r²SCAN on r²SCAN+rVV10 geometries predicts that a surface O atom (bonded to Si, and to Si of the adsorbate; 0.4 Å below the adsorbate-free surface's top heavy atom) beside the adsorbed product of the step O-H* + Si(OEt)4 → O-Si(OEt)3* + EtOH on hydroxylated α-cristobalite SiO2(101) (single silanols, 4.9 OH/nm²) (adsorbate coverage of 0.61 per nm²) (remark: the product may have lower forms) has a Bader charge of O (ground state) of -1.63 e and a Bader charge of O (with the core hole, counting its charge) of -0.91 e.
DFT-r2SCAN gives the nickel interstitial (Ni_i) in alpha-Al2O3 (charge 0, atom: O with 4 Al at 1.82 to 2.08 Å and 1 Ni at 1.83 Å, 1.8 Å from the defect) a Bader charge of O (ground state) of -1.60 e and a change in the Bader charge of O (from the perfect crystal) of 0.08 e.
DFT-r2SCAN gives a germanium–oxygen defect pair (Ge_Zr–O_i) in monoclinic ZrO2 (charge -2, on the O site with 3 Zr at 2.05 to 2.16 Å, atom: O with 3 Zr at 2.04 to 2.28 Å and 4 O at 2.42 to 2.61 Å, part of the defect) a Bader charge of O (ground state) of -1.27 e.
r²SCAN on r²SCAN+rVV10 geometries gives an O atom (in CH3O; bonded to C, and to Hf of the surface; accepting 2 H bonds from O) of reacted SiMe3(OMe) (split into C3H9Si (on O) and CH3O (on Hf)) on hydroxylated monoclinic HfO2(-111), with 2.3 terminal OH and 2.3 bridging OH per nm² (coverage 0.76 per nm²) (remark: other products may be lower) a Bader charge of O (ground state) of -1.25 e, a Bader charge of O (with the core hole, counting its charge) of -0.73 e and an adsorbate's gain of Bader electrons with the core hole (which overstates the charge transfer) of 0.24.
r²SCAN on r²SCAN+rVV10 geometries predicts that a surface O atom (bonded to Zn and In, and to Si of the adsorbate; 0.9 Å below the adsorbate-free surface's top heavy atom) beside intact adsorbed SiH3(NiPr2) on bare a-InGaZnO4 (adsorbate coverage of 0.86 per nm²) (remark: one small patch, and a learned potential made the glass; partly dissociated, with a bond stretched by over 18%; at best metastable, as a reacted form is lower; a bond of the surface opens) has a Bader charge of O (ground state) of -1.46 e and a Bader charge of O (with the core hole, counting its charge) of -0.88 e.